DFT results

We ran r²SCAN on La6IrAg2 (space group P21/c) and found that its electrons per atom (filled shells, La 5d) is 2.2, its band centre from the Fermi level (filled shells, La 5d) is -1.49 eV, its electrons per atom (filled shells, La 4f) is 0.1, its band centre from the Fermi level (filled shells, La 4f) is -1.65 eV, its electrons per atom (filled shells, Ir 5d) is 7.9 and its band centre from the Fermi level (filled shells, Ir 5d) is -3.21 eV.